DFT results

Mn-Fe-Sn compound Mn3Fe9Sn8 in R-3m; r2SCAN; volume: 17.0 Å3/atom
KCrO3F in P1; DD-r²SCANH; calculated band-gap energy: 6.68 eV
Co-Ni-Pt compound Co4Ni5Pt9 in Cmmm; r2SCAN; maximum atomic magnetic moment μ_max: 2.22 μB; spontaneous magnetization: 0.77 T; magnitude of the spin polarisation P at the Fermi energy: 65 %; energy of the lowest non-ferromagnetic order relative to the ferromagnetic state: 6 meV per magnetic atom
Pb3HgRu4O14 in Pmna; r2SCAN; G-modulus: 85 GPa; modulus of elasticity in tension: 213 GPa
NaScSe2 in R-3m; r²SCANh; volume: 22.9 Å3/atom
Ti-Mo-Ru compound Ti3Mo2Ru2 in R-3m, (02-21) surface; r2SCAN; electron work function: 3.55 eV
magnesium indium selenide (MgIn2Se4) in I-4; r²SCAN+rVV10; calculated band-gap energy: 1.86 eV
strontium tantalum oxide (Sr11Ta3O18) in P-3; r2SCAN; bulk modulus B_0: 97 GPa
Be2Si2C3 in P42/nmc; r²SCAN+rVV10; calculated band-gap energy: 1.08 eV
Li3CaLuSiN4 in C2/m; r2SCAN; volume: 10.6 Å3/atom
Ba7Sr6Hg(O2)14 in P-1; r2SCAN; mass per unit volume: 5.35 g/cm^3
Ta35AgTe5Se5 in P4; r²SCAN+rVV10 (remark: the magnetic order is undecided); maximum atomic magnetic moment μ_max: 0.89 μB; spontaneous magnetization: 0.02 T; magnitude of the spin polarisation P at the Fermi energy: 1 %; energy of the lowest non-ferromagnetic order relative to the ferromagnetic state: 0.0 meV per magnetic atom